loss of CO from Mo(CO)₄(OH₂) to give Mo(CO)₃(OH₂) in the gas phase / B2GP-PLYP-D3(BJ)//ωB97X-D3(BJ) (remark: not checked against measurements) / D_0: 1.60 eV
gas-phase dissociation SiH3(iPr-amd) → SiH2(iPr-amd) + H, iPr-amd: N,N'-diisopropylacetamidinato / ωB97M-V//ωB97X-D3(BJ) (remark: not checked against measurements) / D_0: 3.71 eV